| Compound | System | Functional | Normal component of the S kinetic energy after 8.14 fs [eV] | Normal component of the S kinetic energy after 17.31 fs [eV] | Normal component of the S kinetic energy after 26.71 fs [eV] | Normal component of the S kinetic energy after 42.14 fs [eV] | Normal component of the S kinetic energy after 63.4 fs [eV] | Normal component of the S kinetic energy after 88.88 fs [eV] |
|---|---|---|---|---|---|---|---|---|
| pristine Cu(111) after an uptake of 13.7 S atoms nm⁻² | recoil ejection of S from the surface, outermost S atom with 4 S-Cu bonds to the surface, 7.492 eV recoil along the outward surface normal, 0.66 nm² cell, 0 K, single trajectory | r2SCAN molecular dynamics | 6.59 | 4.58 | 2.81 | 1.39 | 0.74 | 0.42 |